compound, symmetry, theory, remark, energy relative to the Pbca phase [meV atom⁻¹]
TiO2, Pnma, DFT-PBEsol, -, 47.66
t-hafnium(IV) oxide, -, MACE-MPA-0+D3(BJ) (machine-learned potential), -, 28.52
pyrite-type PdS2, Pa-3, DFT-PBE, doubtful: it includes the strain energy of another functional's geometry, 33.26
WO3, P4/nmm, PET-OMat-S (machine-learned potential), doubtful, -0.290
hexagonal CdAs, No. 194, LAK, doubtful: it includes the strain energy of another functional's geometry, 354.6